Computed values

r2SCAN ΔSCF on r2SCAN+rVV10 geometries run on clean Rh(111), C atom (in C4H9S; bonded to 2 H, C and S) of reacted BuSH (split into C4H9S (on Rh) and H (on Rh)), surface coverage 1.01 nm⁻² (remark: its lab check passed, but had no case like this; other products may be lower) finished: core-level C 1s binding energy (from the Fermi level, calibrated to one measured line) = 284.81 eV